DFT results

MgSc$_{4}$In$_{3}$ (space group Pmma, No. 51), neutral vacancy on the Sc sublattice (site 1 of 2), 32-atom supercell / PBEsol / DOS near E$_{F}$ (about ±0.4 eV): 0.841 states/eV per atom
ScTl$_{5}$S$_{4}$ (space group C2/m, No. 12) / TASK / computed minimum direct band gap: 2.470 eV
Hf$_{2}$ZrTaS$_{8}$ (space group C2/m, No. 12) / r2SCAN+D3(BJ) / formation enthalpy: -1.7 eV atom⁻¹
Ta$_{5}$Pd (space group Cmmm, No. 65) / EAM (force field) / lowest optical phonon frequency at Γ (imaginary shown as negative): 61.23 cm⁻¹
CaAu$_{2}$In (space group Fm$\bar{3}$m, No. 225), Hg on the Au site, sublattice concentration 1/16 / r2SCAN / DOS near E$_{F}$ (about ±0.4 eV): 0.352 states/eV per atom
Ni$_{3}$Sb$_{2}$As$_{2}$ (space group P2$_{1}$/c, No. 14), (010) face, t$_{film}$ = 12.7 Å / HSE06 (remark: doubtful: it includes the strain energy of another functional's geometry) / γ$_{surf}$: 0.8 J/m2
LiNaPb$_{2}$BrCl$_{5}$ (space group P1, No. 1) / rev-vdW-DF2 / computed electronic band gap: 3.6 eV
LiCrGe$_{2}$O$_{6}$ (space group C2/c, No. 15), (010) face, t$_{film}$ = 8.5 Å / r2SCAN+rVV10 / γ$_{surf}$: 2.1 J/m2
ZrTiPt$_{2}$Si$_{2}$ (space group Pmc2$_{1}$, No. 26), (010) face, t$_{film}$ = 22.3 Å / r2SCAN / avg. NN distance r$_{NN}$: 2.509 Å / geometric slab thickness excluding atomic radii: 21.02 Å / shortest interatomic distance d$_{min}$: 2.366 Å
2H-ScCuO$_{2}$ (space group P6$_{3}$/mmc, No. 194), Au on the Sc site, sublattice concentration 1/8 / PBEsol (remark: doubtful: the moment doesn't fit the electron count, so bands are partly filled on this k-mesh) / total magnetization of the cell: 1.625 μB / max. atomic spin moment m$_{s}$: 0.568 μB
Sr$_{2}$ZnNAs (space group P2$_{1}$/m, No. 11) / MS-PBEl / hole effective mass (harmonic mean over directions): 0.216 m0
HfSn$_{4}$S$_{6}$Se$_{4}$ (space group P3m1, No. 156), neutral vacancy on the Se sublattice (site 3 of 4), 45-atom supercell, referenced to the pure elements / PET-OMAD-S+D3(BJ) (machine-learned potential) / E$_{form}$: 1.5 eV